1. clean C54-TiSi2(001) slab, Mo atom (in Cl2MoO; bonded to O and 2 Cl, and to 2 Si and 2 Ti of the surface) of reacted MoOCl4 (split into Cl2Mo (on Si and Ti), O (on Si and Ti) and 2 × Cl (on Ti)), adsorption density 0.64 nm⁻²: r²SCAN+rVV10 (remark: the thin slab distorts; the surface is metastable, as it has a lower form; other products may be lower) molybdenum–oxygen bond length 2.17 angstrom, shortest Mo–Cl bond length 2.41 angstrom, longest Mo–Cl bond 2.44 angstrom, shortest adsorbate–surface Mo–Si distance 2.34 angstrom, max. Mo-Si bond length (adsorbate-substrate) 2.41 angstrom, shortest adsorbate–surface Mo–Ti distance 2.74 angstrom